compound  symmetry  case  theory  result
IGZO  P2/m  Ga–Zn defect pair (GaZn–ZnGa), S = 1/2 center in charge state +1, symmetry close to C1, host with ordered rows of Ga and Zn  HSE06  net spin on all the Ga atoms -0.01 electrons; net spin on all the In atoms 0.00 electrons; net spin on all the O atoms 1.00 electrons; net spin on all the Zn atoms 0.02 electrons
beta-gallium oxide  -  N interstitial (Nᵢ), +1 charge state, spin-1, near-Cs symmetry  HSE06  net spin on all the Ga atoms 0.10 electrons; net spin on all the N atoms 1.07 electrons; net spin on all the O atoms 0.83 electrons
hexagonal gallium nitride  -  N–N defect pair (Nᵢ–Nᵢ), +1 charge state, S = 1/2, symmetry close to C1  DD-PBE0 on HSE06 geometries  net spin on all the Ga atoms 0.07 electrons; net spin on all the N atoms 0.93 electrons